DFT results

## the aqueous equilibrium [Mg(C3H2O4)(H2O)4] ⇌ [Mg(C3H2O4)(OH)(H2O)3]⁻ + H⁺, ligand, in any protonation state: malonate
ωB97M-V/SMD//B3LYP-D4 with no outer waters and a literature proton hydration energy results
remark: this method missed its lab check; the method's mean absolute error on like measurements is 4.1 log units
dissociation constant (pKa, 25 °C): 14.2
standard-state reaction Gibbs free energy (25 °C): 80.9 kJ/mol

## gas-phase reaction of PtCl₂(CO)₂ with GeH₄ giving the oxidative-addition product PtH(GeH₃)Cl₂(CO)₂
ωB97M-V//ωB97X-D3(BJ) results
Eckart-barrier tunneling enhancement factor at the highest saddle point at 100 °C: 1
Eckart-barrier tunneling enhancement factor at the highest saddle point at 200 °C: 1
Eckart-barrier tunneling enhancement factor at the highest saddle point at 300 °C: 1
Eckart-barrier tunneling enhancement factor at the highest saddle point at 400 °C: 1

## one Ti atom on free-standing pristine monolayer 1H-MoS2, at 4% biaxial tension
RPBE on r2SCAN+rVV10 geometries results
remark: not checked against measurements; may not be converged; assumes that the spin changes freely
permeation barrier across the sheet, referenced to the lowest-energy site: 1.02 eV

## a single Ti adatom on TiN(111), with a full layer of NH in the places of the next N
r2SCAN+rVV10 results
remark: it has partly or wholly broken a bond of the surface; an idealized termination
closest H separation at the energetically most favourable adsorption site: 1.78 Å
height h at the preferred adsorption site, above the top atom of the clean surface: 0.06 Å
Bader charge at the lowest-energy site: 1.90 e
adatom spin moment magnitude (Hirshfeld) at the preferred adsorption site: 0.00 Bohr magnetons

## monoclinic ZrO₂, lanthanum at the zirconium position complexed with nitrogen at the oxygen position, charge +1, spin 1/2, on the O site with 3 Zr at a mean 2.09 Å, about C1 symmetry, nucleus: O with 1 N at 1.38 Å and 3 Zr at 2.29 to 2.33 Å, 1.38 Å from the atom with the most spin
HSE06 results
¹⁷O isotropic hyperfine coupling constant: -13.4 MHz
¹⁷O anisotropic HFCC A_aniso (A∥ = A_iso + 2A_aniso): -23.6 MHz
C_Q(¹⁷O): -11.6 MHz
EFG asymmetry parameter η: 0.47
net spin within the atom's Voronoi cell: 0.128 electrons
s-orbital spin population in the atom's PAW sphere: 0.002 electrons

## amorphous Ga-Zn oxide (Ga:Zn = 5:1), Ga atom (bonded to 4 O; 3.90 Å from the defect) at an O vacancy (charge 0; the missing O was bonded to 2 Ga and 1 Zn; nearest metals Ga at 1.6 Å, Ga at 1.6 Å, Zn at 2.3 Å, Ga at 2.9 Å and Ga at 3.2 Å)
r²SCAN results
remark: such values missed their lab check; a learned potential made the glass
nuclear quadrupole coupling constant C_Q of ⁷¹Ga: -11.0 MHz
EFG asymmetry parameter η: 0.45

## AlP (F-43m) at a substitutional Te doping level of 3.8×10²⁰ cm⁻³ (P-site dopant fraction x = 1.56%), periodic array of neutral dopants, at the undoped r2SCAN lattice, no spin-orbit coupling
r²SCAN results
remark: not checked against measurements
cell volume times rms matrix element of the dopant potential between conduction states separated by 1.15 Å⁻¹ and lying 0.00 eV from the band edge: 110 eV Å³

## gallium zinc oxide (amorphous, 1 Ga per 1 Zn), O atom (neighbours Ga at 1.85 Å (which has 4 O), Zn at 1.92 Å (4 O), Zn at 2.02 Å (4 O)), defect-free, quenched sample 5, 1 eV broadening, energy scale calibrated to ZnO's measured peak
r2SCAN with half a core hole results
remark: not checked against measurements; a learned potential made the glass
X-ray absorption cross-section σ at O K-edge peak 1 of 3: 0.78 Mb
peak absorption cross section at the oxygen K edge (2nd peak out of 3): 1.41 Mb
absolute height of the 3rd of 3 oxygen K-edge absorption peaks: 0.45 Mb

## gas-phase dissociative electron attachment e⁻ + Co(NH2)(cod) → Co(NH2)⁻ + cod, cod: 1,5-cyclooctadiene
PBE0-D3(BJ)//ωB97X-D3(BJ) results
remark: not checked against measurements
thermodynamic threshold energy at 0 K: 1.14 eV

## c-Si, antimony substitutional complexed with an antimony substitutional, net spin 0 μB at charge +2 and 1 μB at charge +1
HISS results
remark: the pair isn't bound at some charges; depends on the cell's size; this method missed its lab check
(+2/+1) level relative to the valence band maximum: 1.17 eV
(+2/+1) level's depth below the conduction band minimum: 0.25 eV

## bare Ta(110), N atom (bonded to 2 H and C, and to Ta of the surface) of intact adsorbed aniline, coverage 0.81 per nm²
PBEsol ΔSCF on r2SCAN+rVV10 geometries results
remark: not checked against measurements
core-level N 1s binding-energy shift (relative to N bonded to 2 H and C in gaseous aniline, after adding the adsorbate-free surface's work function): 0.35 eV

## the aqueous half-reaction [WO3F(OH)]²⁻ + H2O + H⁺ + e⁻ ⇌ [WOF(OH)4]²⁻
LC-ωPBE-D3(BJ)/SMD//B3LYP-D4 with no outer waters results
remark: the same calculation in ωB97M-V/SMD missed its lab check; the method's mean absolute error on like measurements is 0.44 V
E° vs SHE: -0.55 V